Formula & Case & Theory & Average distance between the defect Si atom and 4 neighboring Ga atoms [Å] \\
\hline
gallium nitride (GaN) & point defect Si$_{N}$, defect charge -1, point group C3v & HSE06 at r2SCAN's lattice & 2.197 \\